DFT results

crystal & symmetry & method & remark & result \\
\hline
VNi$_2$ & I4/mmm, tetragonal & rVV10 & - & N(E) within ~0.4 eV of E$_F$ 0.818 states/eV per atom \\
Cu$_2$ZnSiS$_2$Se$_2$ & Fmm2, orthorhombic & DFT (PBEsol) & doubtful & static relative permittivity 11.2 \\